First-principles data

orthorhombic CoYS3 (No. 62) by r2SCAN shifted to the HSE06 gap -> calculated onset above band gap 0.17 eV, onset of direct absorption at 10 per μm 1.52 eV, direct absorption at 589 nm 38 per μm, efficiency of an ideal solar cell 0.5 μm thick by direct absorption 27.9 %
HfIr2Cu (P4/mmm) by r2SCAN meta-GGA -> quadrupole coupling size (Cu) 10.3 MHz, highest NQR line (Cu) 5.14 MHz